Calculated properties

ScMnGe (Pnma), (101) surface
functional: DFT (r2SCAN)
workfunction: 3.48 eV

Sc3CoC4 (Immm, orthorhombic), (001) surface
functional: DFT (r2SCAN)
workfunction: 1.99 eV